Simulation summary

According to rMS-RPBEl, RbAgSiF₆ (P312) has a volume of 19.5 Å³/atom.
At the GFN1-xTB (tight binding) level, In₄Al₂P₅As (P3m1) shows a volume of 24.7 Å³/atom.
According to vdW-DF2, Ag₃CuBr₈ (R3̄m) has an average DOS within approximately ±0.4 eV of the Fermi level of 1.203 states/eV per atom.
According to HSE06, Nb₃GaN (Cmcm) (+0.8% (001) biaxial strain) has a calculated band gap of 0.00 eV.
At the GGA-PBEsol level, Au3RuF7 (Imm2) shows a mass per unit volume of 7.755 g/cc, a mean nearest-neighbour distance of 2.016 Å, a unit cell dimension a of 7.030 Å, a b lattice parameter of 8.014 Å, a length of lattice vector c of 6.271 Å and a mean first-shell distance at the Au site of 2.645 Å.
According to EAM (force field), ordered W₀.₂₅Mo₀.₇₅ (P2/m) (uniaxial [001] strain of +0.75%) has an E_strain of 0.959 meV per atom and a uniaxial stress (+ tensile, − compressive) of 2.597 GPa.
At the GGA-PBEsol level, Sc₄Sb₃Se (Pmm2) shows a ΔH_f of -1.13 eV/atom.
At the HSE06 level, KAu₃S₂ (R3̄m) shows a calculated band gap of 0.00 eV.